| Formula | Case | Functional | Mean length of its S-Mo bonds to the surface (before the kick) [Å] | S-O bond length within the group (before the kick) [Å] | Initial net Bader charge of the group [e] | Atoms-in-molecules (AIM) charge on the kicked S before the impulse [e] | Average QTAIM charge of the Mo atoms directly bonded to it before the impulse [e] |
|---|---|---|---|---|---|---|---|
| monolayer of MoS2, then modified (added O: 0.7 per nm²) | recoil ejection of SO from the surface, outward momentum normal to the surface imparted to the entire SO moiety, attached via 3 S–Mo bonds with its S lying 1.47 Å beneath the topmost atom, 1.40 nm² simulation cell, 0 K | r2SCAN | 2.38 | 1.47 | -0.58 | 0.61 | 1.11 |